Calculated properties

According to r2SCAN+rVV10, SiCl₄ on unpassivated, bare Ir(111) (coverage 0.98 per nm², reacted: split into SiCl3 (on Ir) and Cl (on Ir), 1 Si-Cl bond opened) (remark: this method missed its lab check; other products may be lower) has a reactive adsorption energy from the gas (negative if exothermic) of -2.10 eV. At the r2SCAN+rVV10 level, SnCl₄ on the bare p(2×2)-reconstructed Ge(100) surface with buckled dimers (coverage 0.78 per nm², reacted: split into SnCl3 (on Ge) and Cl (on Ge), 1 Sn-Cl bond opened) (remark: this method missed its lab check; other products may be lower) shows a reactive adsorption energy from the gas (negative if exothermic) of -2.99 eV. At the ωB97M-V//r2SCAN+rVV10 level, CF₃COOH/a-SiO₂ (2.1 OSiMe3 nm⁻², 2.1 OH nm⁻²) (coverage 0.69 per nm², reacted: C3H4O2F3 (with CH3 from the surface, on Si)) (remark: not checked against measurements; one small patch, and a learned potential made the glass; the surface is metastable, as it has a lower form; other products may be lower) shows a reactive adsorption energy from the gas (negative if exothermic) of -1.78 eV. According to vdW-DF2, Zn(C2H5)2 on bare Ru(0001) (coverage 0.63 per nm², reacted: split into ZnC2H5 (on Ru) and C2H5 (on Ru), 1 Zn-C bond opened) (remark: the same calculation in r2SCAN+rVV10 missed its lab check) has a reactive adsorption energy from the gas (negative if exothermic) of -1.41 eV. At the RPBE-D3//r2SCAN+rVV10 level, Zr(NMe2)4 adsorbed on hydroxylated rutile SnO2(110), with 4.7 terminal OH and 4.7 bridging OH per nm² (coverage 0.78 per nm², reacted: ZrC8H26N4 (with H2 from the surface, on O)) (remark: not checked against measurements; depends on the slab's thickness; other products may be lower) shows a reactive adsorption energy from the gas (negative if exothermic) of -3.25 eV. At the rev-vdW-DF2 level, HCl adsorbed on bare θ-TaN(0001), ending in Ta (coverage 1.12 per nm², reacted: split into Cl (on Ta) and H (on Ta), 1 Cl-H bond opened) (remark: the same calculation in r2SCAN+rVV10 missed its lab check; the surface is metastable, as it has a lower form; other products may be lower) shows a reactive adsorption energy from the gas (negative if exothermic) of -4.06 eV. According to rev-vdW-DF2, tricarbonyl(2,3-dimethylbutadiene)ruthenium adsorbed on bare W(110) (coverage 0.88 per nm², reacted: split into RuC8H10O2 (on W) and CO (on W), 1 Ru-C bond opened) (remark: the same calculation in r2SCAN+rVV10 missed its lab check; other products may be lower) has a reactive adsorption energy from the gas (negative if exothermic) of -5.36 eV. According to HSE06-D3//r2SCAN+rVV10, HBr adsorbed on hydroxylated m-HfO₂(001), 7.6 bridging OH nm⁻² (coverage 0.95 per nm², reacted: split into Br (on Hf) and H (on O), 1 Br-H bond opened) (remark: not checked against measurements; other products may be lower) has a reactive adsorption energy from the gas (negative if exothermic) of -1.81 eV. At the rev-vdW-DF2 level, COS on unpassivated, bare Mo(110) (coverage 0.89 per nm², reacted: split into CO (on Mo) and S (on Mo), 1 S-C bond opened) (remark: the same calculation in r2SCAN+rVV10 missed its lab check; other products may be lower) shows a reactive adsorption energy from the gas (negative if exothermic) of -4.47 eV. At the rev-vdW-DF2//r2SCAN+rVV10 level, H2S adsorbed on fluorinated wurtzite ZnO(0001), with 5.6 bridging F per nm² (coverage 0.92 per nm², reacted: split into SH (on Zn) and H (on F), 1 S-H bond opened) (remark: not checked against measurements; the slab has an unscreened polarization field; other products may be lower) shows a reactive adsorption energy from the gas (negative if exothermic) of -0.94 eV. At the r2SCAN+rVV10 level, AlMe2(OiPr) adsorbed on Si(100)-(2×1), with one Cl on each dimer atom (coverage 0.85 per nm², reacted: split into AlC4H10OCl (with Cl from the surface, unbound) and CH3 (on Si), 1 Al-C bond opened) (remark: not checked against measurements; counts from the monomer, though the vapour can be largely dimers; other products may be lower) shows a reactive adsorption energy from the gas (negative if exothermic) of -1.47 eV. According to HSE06-D3//r2SCAN+rVV10, HBr adsorbed on fluorinated bixbyite Y₂O₃(111) with 3.1 bridging F per nm² (coverage 0.52 per nm², reacted: split into Br (on Y) and H (on O), 1 Br-H bond opened) (remark: not checked against measurements; other products may be lower) has a reactive adsorption energy from the gas (negative if exothermic) of -3.02 eV. At the r2SCAN+rVV10 level, WF₆ on clean AlN(101̄0) (coverage 1.08 per nm², reacted: split into WF4 (on Al and N) and 2 × F (on Al), 2 W-F bonds opened) (remark: not checked against measurements; other products may be lower) shows a reactive adsorption energy from the gas (negative if exothermic) of -6.84 eV. At the rev-vdW-DF2//r2SCAN+rVV10 level, SF₄ on hydroxylated anatase TiO₂(001) with 4.7 terminal OH per nm² (coverage 0.78 per nm², reacted: split into SF2 (on O) and 2 × F (on Ti), 2 S-F bonds opened) (remark: not checked against measurements; the real surface's reconstruction is left out; other products may be lower) shows a reactive adsorption energy from the gas (negative if exothermic) of -2.10 eV. According to rev-vdW-DF2, Mo(C₆H₆)₂ on clean RuO₂(110) (coverage 0.85 per nm², reacted: split into MoC6H6 (on O and Ru) and C6H6 (unbound), 6 Mo-C bonds opened) (remark: the same calculation in r2SCAN+rVV10 missed its lab check; other products may be lower) has a reactive adsorption energy from the gas (negative if exothermic) of -3.90 eV. At the vdW-DF2 level, SF₆ adsorbed at the bare TiN(111) surface terminated by Ti atoms (coverage 1.08 per nm², reacted: split into SF (on Ti) and 5 × F (on Ti), 5 S-F bonds opened) (remark: the same calculation in r2SCAN+rVV10 missed its lab check; other products may be lower) shows a reactive adsorption energy from the gas (negative if exothermic) of -21.73 eV.